{"compound": "CH3OH* → CH2OH* + H* on Mo(110) precovered with 12.5 CO/nm²", "system": "in-plane cell area 1.12 nm²", "method": "rev-vdW-DF2", "remark": "this method missed its lab check on clean surfaces' barriers", "forward activation barrier from the adsorbed reactant [eV]": 1.06, "activation energy of the reverse reaction from the separately adsorbed products [eV]": 0.74, "transition-state energy referenced to the vapour-phase reactant [eV]": 0.56, "change in transition-state energy from the clean surface, with both energies relative to the gas [eV]": 0.70}
{"compound": "oxidation of SiH2F-SiH3 (a cluster analogue of silicon) at its Si-Si linkage by H2O2 plus HCl in aqueous media", "system": "1 mol dm⁻³ preassociated etchant, 3 further water molecules treated explicitly, oxidation in one elementary step", "method": "r2SCAN-D4/SMD//B3LYP-D4", "remark": "this method missed its lab check", "Gibbs free energy barrier at 25 °C (largest rise from the reactants or any preceding minimum) [kJ mol⁻¹]": 55.8, "log10(k_Eyring/s⁻¹) per bond at 25 °C with 1 mol/L pre-associated etchant": 3.0}
{"compound": "splitting of an adsorbed O2 molecule into 2 O adatoms on O-precovered Rh(211), initial O coverage 7.5 nm⁻²", "system": "in-plane cell area 1.07 nm²", "method": "harmonic transition-state theory on RPBE//rev-vdW-DF2", "remark": "an adsorbed state may be short-lived; the layer rearranges into a higher form than its reference, and a lower one may exist; no saddle, as the path falls straight to the products", "base-10 logarithm of the forward reaction rate constant in s⁻¹ at 200 °C": 8.8, "base-10 logarithm of the forward reaction rate constant in s⁻¹ at 300 °C": 9.4, "base-10 logarithm of the forward reaction rate constant in s⁻¹ at 400 °C": 9.9}
{"compound": "sapphire (Al2O3)", "system": "defect pair of Si on the Al site and Zr on the Al site (Si_Al–Zr_Al), charge-state-specific ground-state geometry", "method": "HSE06", "remark": "the pair may not be bound; not checked against measurements", "change in defect formation energy at -1.5% volumetric strain under hydrostatic deformation, charge state +2, Fermi level at the VBM [meV]": 201, "change in defect formation energy at +1.5% volumetric strain under hydrostatic deformation, charge state +2, Fermi level at the VBM [meV]": -195, "strain-induced shift in formation energy under -2% in-plane biaxial strain on (001), q = +2, EF = E_VBM [meV]": 626, "strain-induced shift in formation energy under +2% in-plane biaxial strain on (001), q = +2, EF = E_VBM [meV]": -156, "change in defect formation energy at -1% strain under uniaxial stress along [100] for charge state +2, most favorable orientation, Fermi level at the VBM [meV]": 106, "change in defect formation energy at +1% strain under uniaxial stress along [100] for charge state +2, most favorable orientation, Fermi level at the VBM [meV]": -31}